At the MS2 level, Ga incorporated on the Cd sublattice (GaCd) in KCdSb (P4/nmm, no. 129) (on 1 of 8 sublattice sites) (remark: doubtful: it includes the strain energy of another functional's geometry) shows an energy of substitution of 0.26 eV.
At the DFT (PBEsol) level, Bi substituting for Sb in Cu2Sb (P4/nmm) (1 in 8) shows an energy of substitution of 0.37 eV.